Within kinetic Monte Carlo on PET-MAD (a learned potential), the O/V(110) system after a total O2 exposure of 100 L at T = 350 K is found to have a coverage of adsorbed oxygen of 0.96 ML. chemisorbed O on 1 ML Ru/Re(0001) after dosing 30 L of O2 at 400 K was studied in kinetic Monte Carlo on BEEF-vdW (VASP), where its coverage of adsorbed oxygen equals 0.55 ML. the O/Ti(0001) system after a total O2 exposure of 100 L at T = 300 K was studied in kinetic Monte Carlo on r2SCAN (VASP), where its coverage of adsorbed oxygen equals 0.75 ML. the O/Rh(111) system after a total O2 exposure of 30 L at T = 400 K was studied in kinetic Monte Carlo on the mean of r2SCAN and BEEF-vdW, where its coverage of adsorbed oxygen equals 0.44 ML. chemisorbed O on 1 ML Pt/Ir(111) after dosing 3 L of O2 at 400 K was studied in kinetic Monte Carlo on r2SCAN (VASP), where its coverage of adsorbed oxygen equals 0.00 ML. chemisorbed O on 1 ML Mo/W(110) after dosing 1000 L of O2 at 250 K was studied in kinetic Monte Carlo on BEEF-vdW (VASP), where its coverage of adsorbed oxygen equals 1 ML. Within kinetic Monte Carlo on r2SCAN (VASP), chemisorbed O on 1 ML Pt/Ru(0001) after dosing 1 L of O2 at 700 K is found to have a coverage of adsorbed oxygen of 0.00 ML. Within kinetic Monte Carlo on r2SCAN (VASP), the O/Mo(110) system after a total O2 exposure of 30 L at T = 450 K is found to have a coverage of adsorbed oxygen of 0.47 ML. Within kinetic Monte Carlo on r2SCAN (VASP, hop ceiling: 0.1), the O/Co(0001) system after a total O2 exposure of 50 L at T = 300 K is found to have a coverage of adsorbed oxygen of 0.35 ML. adsorbed oxygen on the (0001) face of ruthenium held at a strain of +2% and exposed to 300 L of O2 at T = 600 K was studied in kinetic Monte Carlo on the mean of r2SCAN and BEEF-vdW, where its coverage of adsorbed oxygen equals 0.80 ML. Within kinetic Monte Carlo on the mean of r2SCAN and BEEF-vdW, chemisorbed O on 1 ML Rh/Ru(0001) after dosing 3 L of O2 at 400 K is found to have a coverage of adsorbed oxygen of 0.26 ML. Within kinetic Monte Carlo on r2SCAN (VASP), the O/Ni(111) system after a total O2 exposure of 100 L at T = 250 K is found to have a coverage of adsorbed oxygen of 0.43 ML. the O/Ir(111) system after a total O2 exposure of 30 L at T = 200 K was studied in kinetic Monte Carlo on the mean of r2SCAN and BEEF-vdW, where its coverage of adsorbed oxygen equals 0.52 ML. chemisorbed O on 1 ML Rh/Pt(111) after dosing 3 L of O2 at 600 K was studied in kinetic Monte Carlo on r2SCAN (VASP), where its coverage of adsorbed oxygen equals 0.10 ML. oxygen on Pd(111), after 30 L of O2 at 200 K was studied in kinetic Monte Carlo on the mean of r2SCAN and BEEF-vdW, where its coverage of adsorbed oxygen equals 0.21 ML. chemisorbed O on 1 ML Rh/Ir(111) after dosing 30 L of O2 at 200 K was studied in kinetic Monte Carlo on r2SCAN (VASP), where its coverage of adsorbed oxygen equals 0.44 ML. Within kinetic Monte Carlo on PET-MAD (a learned potential), chemisorbed O on 1 ML Pd/Ru(0001) after dosing 3 L of O2 at 350 K is found to have a coverage of adsorbed oxygen of 0.47 ML. Within kinetic Monte Carlo on the mean of r2SCAN and BEEF-vdW, the O/Os(0001) system after a total O2 exposure of 100 L at T = 300 K is found to have a coverage of adsorbed oxygen of 0.63 ML. Within kinetic Monte Carlo on BEEF-vdW (VASP), chemisorbed O on 1 ML Pd/Pt(111) after dosing 10 L of O2 at 450 K is found to have a coverage of adsorbed oxygen of 0.00 ML. Within kinetic Monte Carlo on r2SCAN (VASP), the O/Zr(0001) system after a total O2 exposure of 870 L at T = 250 K is found to have a coverage of adsorbed oxygen of 1 ML. the O/Pt(111) system after a total O2 exposure of 100 L at T = 300 K was studied in kinetic Monte Carlo on BEEF-vdW (VASP), where its coverage of adsorbed oxygen equals 0.02 ML. the O/Nb(110) system after a total O2 exposure of 3 L at T = 350 K was studied in kinetic Monte Carlo on BEEF-vdW (VASP), where its coverage of adsorbed oxygen equals 0.51 ML. chemisorbed O on 1 ML Pd/Au(111) after dosing 300 L of O2 at 600 K was studied in kinetic Monte Carlo on r2SCAN (VASP), where its coverage of adsorbed oxygen equals 0.24 ML.